Q: What does DFT (r2SCAN) give for a neutral chromium vacancy (V_Cr) in spinel CdCr2O4 in No. 227 (Cr-rich conditions)?
A: The formation enthalpy is 6.28 eV.

Task: estimate the DFT (r2SCAN) result for a neutral silver vacancy (V_Ag) in tetragonal Ag2GaInS4 in No. 82 (Ag-rich conditions).
Answer: formation enthalpy 1.07 eV

Q: What does DFT (r2SCAN) give for a neutral oxygen vacancy (V_O) in cubic double perovskite Ba2NbO6Y (O-rich conditions)?
A: The formation enthalpy is 6.77 eV.

Q: What does r2SCAN+rVV10 give for a neutral S vacancy in CdAlSbS in Pca21 (S-rich)?
A: The formation enthalpy is 3.38 eV.